alpha-cristobalite SiO₂(101) with 4.9 surface NH₂ sites/nm², tricarbonyl(trimethylenemethane)ruthenium adsorbed, 1.63 nm² surface unit cell | optB88-vdW//r²SCAN+rVV10 (remark: not checked against measurements; the slab has a lower form; the surface is metastable, as it has a lower form) | molecular adsorption energy (negative if bound): -0.69 eV
bare W(110), bis(tert-butylimido)bis(dimethylamido)molybdenum adsorbed on a full inhibitor layer of butanethiol (bound by BuSH → C4H9S* + ½ H2; 6.1 per nm²), less one molecule per cell,, 1.48 nm² cell | optB88-vdW//r²SCAN+rVV10 (remark: not checked against measurements; the reference layer relaxed to a lower form) | molecular adsorption energy (negative if bound): -1.05 eV